DFT results

rev-vdW-DF2 gives adsorbed layer of N atoms on Ir(100) (1.19 nm² cell) (remark: lies above a mixture of thinner and denser layers in rev-vdW-DF2) an E<sub>f</sub> per adsorbate at 3.4 nm⁻² (average, referenced to N<sub>2</sub>(g)) of -0.19 eV.